DFT results

## TiHfCN [P4/mmm]
MS2 results
electronic DOS in a window of about ±0.2 eV centered on the Fermi energy: 0.287 states/eV per atom
average band velocity magnitude at E$_F$: 6.899 10⁵ m/s